formula  space group  system  method  remark  result
As1 Nb4 P3  No. 7  neutral arsenic vacancy (VAs), 32 atoms per supercell, pure elements as reference  MACE-MPA-0 (machine-learned potential)  -  energy of formation 2.7 eV
Ag1 Sb1 Sn1  No. 156  -  r2SCAN-L  -  average DOS within approximately ±0.4 eV of the Fermi level 0.439 states/eV per atom
Pt1 S2 Sc6  No. 189  -  MS0  -  mean atomic volume 19 Å³ per atom
copper molybdate-III  No. 2  aluminum incorporated on the copper sublattice (AlCu), site fraction 1/4  Hartree-Fock  not the ground state  net spin magnetization integrated over the cell 2 μB; max. atomic spin moment ms 0.945 μB
Au1 Ga2 La1  No. 63  -  PBEsol  -  mean atomic volume 20 Å³ per atom
C2 Ti1 W1  No. 157  manganese incorporated on the titanium sublattice (MnTi) (3-fold site), site fraction 1/9  BEEF-vdW  -  average DOS within approximately ±0.4 eV of the Fermi level 0.465 states/eV per atom
Cl2 Mn1 O2 Sn2  -  tellurium incorporated on the chlorine sublattice (TeCl) in a sheet, site fraction 1/10  HSE06  not the ground state  electron affinity (EA) 5.0 eV
Co2 Ir1 W1  No. 63  (010) facet, 8.9 Å thick film  optB88-vdW  -  average DOS within approximately ±0.2 eV of the Fermi level 1.149 states/eV per atom; spin polarization ratio near the Fermi energy -5.23 %; max. atomic spin moment ms 0.615 μB